DFT results

DFT (r2SCAN) predicts that BaAgSeF (space group P4/nmm, no. 129) has an energy above hull of 0.0 meV/atom, a cohesive energy of 4.36 eV/atom and a density of 6.33 g/cm³.